Computed values

Q: What does ωB97M-V//ωB97X-D3(BJ) give for gaseous Y(NH2)(OEt)2 (name: amidodiethoxoyttrium)?
A: The Y 5s share of the extra electron's orbital in the relaxed anion is 44 %, the Y 4d share of the extra electron's orbital in the relaxed anion is 16 %, the share of the extra electron's orbital in the relaxed anion that lies outside the free atoms' occupied shells is 37 % and the root-mean-square radius of the extra electron's orbital in the relaxed anion is 3.0 Å.